Calculated properties

We ran PBEsol on BeCdSn<sub>2</sub>P<sub>4</sub> in I-4 and found that its elastic Debye temperature θ<sub>D</sub> is 344.9 K.
We ran LDA on K2AuBi in Cmcm and found that its elastic Debye temperature θ<sub>D</sub> is 122.3 K.
We ran r²SCAN on PtCu2Al in I-4m2 and found that its elastic Debye temperature θ<sub>D</sub> is 317.9 K.
We ran PBEsol on Ti<sub>2</sub>HfZn in I4/mmm and found that its elastic Debye temperature θ<sub>D</sub> is 320.9 K.
When Li<sub>3</sub>SbS<sub>3</sub>Te in R3m is calculated with PBEsol, the elastic Debye temperature θ<sub>D</sub> is 144.9 K.
When LaScGe2O7 in C2 is calculated with PBEsol, the elastic Debye temperature θ<sub>D</sub> is 423.4 K.
We ran HSE06 on MoIr5 in Cmmm and found that its elastic Debye temperature θ<sub>D</sub> is 464.8 K.
We ran PBEsol on CoSnSi in P2<sub>1</sub>/m and found that its elastic Debye temperature θ<sub>D</sub> is 337.8 K.
We ran PBEsol on ZrRu2Zn in P4/mmm and found that its elastic Debye temperature θ<sub>D</sub> is 359.5 K.
We ran PBEsol on AuCu<sub>2</sub>Zn in I-4m2 and found that its elastic Debye temperature θ<sub>D</sub> is 255.8 K.
When LaCuO<sub>2</sub> in C2/m is calculated with PBEsol, the elastic Debye temperature θ<sub>D</sub> is 286.4 K.
We ran HSE06 on CsMg<sub>4</sub>PAs<sub>2</sub> in P4/mmm and found that its elastic Debye temperature θ<sub>D</sub> is 273.7 K.
We ran HSE06 on HfTi<sub>2</sub>N<sub>2</sub> in Immm and found that its elastic Debye temperature θ<sub>D</sub> is 614.2 K.
We ran PBEsol on MgHg2Zn2S5 in I-4m2 and found that its elastic Debye temperature θ<sub>D</sub> is 239.6 K.
We ran PBEsol on NbIrCoAl in F-43m and found that its elastic Debye temperature θ<sub>D</sub> is 379.6 K.
When Sc2Ni2Ge in Immm is calculated with PBEsol, the elastic Debye temperature θ<sub>D</sub> is 366.8 K.